First-principles data

- δ-Pd2Al3 (space group P-3m1), Ag substituting for Pd, 1 in 18: PBEsol D(E) averaged from about 0.4 eV below to about 0.4 eV above E$_F$ 0.234 states/eV per atom
- tetragonal B1 La2 Pd4 Pt2 (space group I4/mmm, No. 139): TASK D(E) averaged from about 0.4 eV below to about 0.4 eV above E$_F$ 0.310 states/eV per atom
- Y3Pd2 (space group P4/mbm), neutral Pd-on-Y antisite (4-fold site), 30-atom cell: HSE06 D(E) averaged from about 0.4 eV below to about 0.4 eV above E$_F$ 0.734 states/eV per atom
- L12 PtCu$_3$, Mn on the Pt site, 1 in 8: PBEsol D(E) averaged from about 0.4 eV below to about 0.4 eV above E$_F$ 0.418 states/eV per atom, spin polarisation near the Fermi level -11.28 %, cell spin magnetic moment 4.522 μ_B, maximum spin magnetic moment on a single atom 3.760 μ_B
- IrO2 (space group Pa-3), H substituting for O, 3.12% H: PBEsol D(E) averaged from about 0.4 eV below to about 0.4 eV above E$_F$ 0.581 states/eV per atom
- tetragonal In3 Pt1 Sc4 (space group P4/mmm, No. 123), neutral In antisite on the Pt site, 32-atom cell: HSE06 D(E) averaged from about 0.4 eV below to about 0.4 eV above E$_F$ 0.584 states/eV per atom
- monoclinic Ru1 Si2 Ta2 (space group C2/m, No. 12): r2SCAN D(E) averaged from about 0.4 eV below to about 0.4 eV above E$_F$ 0.429 states/eV per atom
- tetragonal Al1 Ru2 Ta3 (space group P4/mmm, No. 123), neutral Al vacancy defect, 24-atom cell: HSEsol D(E) averaged from about 0.4 eV below to about 0.4 eV above E$_F$ 0.417 states/eV per atom